{"compound": "diamond-cubic Ge", "space_group": "Fd-3m", "system": "Al on Ge's site next to N on Ge's site, at the measured lattice, charge -2, Cs symmetry", "method": "r2SCAN", "remark": "the cell may be too small", "defect bond length d_N-Al from a single-k-point calculation in the 64-site supercell [Å]": 1.877, "total spin moment m_spin [μB]": 0}